Computed values

Compound & Space group & System & Functional & Remark & Result \\
\hline
monoclinic ZrPt2Se5Te & #8 & two-dimensional structure, 1-layer-thick film & HSE06+BSE & - & electron–hole binding energy of the lowest direct excitonic state 0.469 eV; energy of the first bright exciton 0.940 eV \\
cubic silver tetracyanoborate (AgBC4N4) & #215 & - & HSE06+BSE & - & electron–hole binding energy of the lowest direct excitonic state 1.887 eV; energy of the first bright exciton 4.370 eV; refractive index at 589 nm including excitonic effects 1.659 \\
14H-lead iodide & - & two-dimensional structure, 2L & HSE06+BSE & - & electron–hole binding energy of the lowest direct excitonic state 0.467 eV \\
hexagonal Na3LiC2O6 & #187 & - & G0W0+BSE & - & electron–hole binding energy of the lowest direct excitonic state 1.759 eV; refractive index at 589 nm including excitonic effects 1.521 \\
rhombohedral lanthanum yttrium oxide (LaYO3) & #148 & - & HSE06+BSE & doubtful & electron–hole binding energy of the lowest direct excitonic state 0.668 eV; energy of the first bright exciton 5.257 eV; refractive index at 589 nm including excitonic effects 2.083 \\
gray arsenic & - & two-dimensional structure, 1-layer-thick film & G0W0+BSE & - & electron–hole binding energy of the lowest direct excitonic state 0.569 eV; energy of the first bright exciton 3.004 eV \\
orthorhombic barium peroxide (BaO2) & #71 & - & HSE06+BSE & - & electron–hole binding energy of the lowest direct excitonic state 1.651 eV; energy of the first bright exciton 2.388 eV \\
orthorhombic In2SeS & #31 & two-dimensional structure, 1-layer-thick film & HSE06+BSE & - & electron–hole binding energy of the lowest direct excitonic state 0.572 eV \\